First-principles data

Crystal  Case  Functional  Remark  log10 of the uptake rate ratio of Ru(0001) to InGaZnO$_{4}$ at 250 °C  log10 of the uptake rate ratio of Ru(0001) to InGaZnO$_{4}$ at 350 °C
clean Ru(0001) vs. amorphous InGaZnO$_{4}$ with 6.9 OH/nm²  initial uptake of bis(ethylcyclopentadienyl)ruthenium with no inhibitor, precursor at 10 Pa  transition-state theory on optB88-vdW//r²SCAN+rVV10 (no better than guessing on published processes)  r2SCAN+rVV10 missed its lab check on sticking probabilities; first steps on ideal surfaces, not a film's selectivity; one patch of a glass that a learned potential made; the slab has a lower form; this approach missed its lab check on selectivity; uptake on Ru(0001) may be too high  13.1  10.9